Computed values

[r²SCAN] monoclinic CuZn2TeO6 in P2_1/c: electron effective mass along b = 6.4 m0, m_e* at 11° from a = 11 m0
[r²SCAN] orthorhombic RhPS in Pca2_1: average partial charge on rhodium by Bader partitioning = 0.25 e, average partial charge on phosphorus by Bader partitioning = 0.33 e, average partial charge on sulfur by Bader partitioning = -0.58 e
[r²SCAN] monoclinic Y2Ge2O7 in C2/m: elastic tensor component C46 = 21.7 GPa
[r²SCAN] Lu6SeO12 in R-3: in-plane (ab) hole effective mass = 2.8 m0, c-axis hole effective mass = 6.9 m0
[r²SCAN] orthorhombic Rb3AuGe4 in Pmmn: average partial charge on rubidium by Bader partitioning = 0.77 e, average partial charge on gold by Bader partitioning = -0.75 e, average partial charge on germanium by Bader partitioning = -0.39 e
[r²SCAN] monoclinic Sc6BiAs2Se3 in C2/m: Sc 3d projected DOS at the Fermi level (states/eV per Sc atom) = 0.73, Bi 6s projected DOS at the Fermi level (states/eV per Bi atom) = 0.005, Bi 6p projected DOS at the Fermi level (states/eV per Bi atom) = 0.13, As 4s projected DOS at the Fermi level (states/eV per As atom) = 0.003, As 4p projected DOS at the Fermi level (states/eV per As atom) = 0.043, Se 4p projected DOS at the Fermi level (states/eV per Se atom) = 0.061
[r²SCAN] monoclinic InMo2O7F in P2/c: atomic volume = 13.6 Å³/atom
[r²SCAN+rVV10] trigonal TlAgZrCl6 in P-31c: average partial charge on thallium by Bader partitioning = 0.80 e, average partial charge on silver by Bader partitioning = 0.65 e, average partial charge on zirconium by Bader partitioning = 2.46 e, average partial charge on chlorine by Bader partitioning = -0.65 e